Computed values

1. α-cristobalite SiO2(101) with 4.9 single silanols per nm², reaction O-Zr(NEtMe)3* + H2S → O-Zr(NEtMe)2(SH)* + HNEtMe (co-reactant's ligand exchange; following O-H* + Zr(NEtMe)4 → O-Zr(NEtMe)3* + HNEtMe; the grafted Zr is bonded to one O and one OH of the surface), 1.63 nm² cell: RPBE//r2SCAN+rVV10 (remark: not checked against measurements) adsorption energy before reaction (negative if bound) 0.05 eV, reaction energy (from the separated reactants to the separated products) -0.75 eV, reaction energy (from the separated reactants to the separated products, at the best site found) -1.02 eV, reaction energy (from the separated reactants to the adsorbed products, before desorption) -0.39 eV, desorption energy of the gaseous product -0.36 eV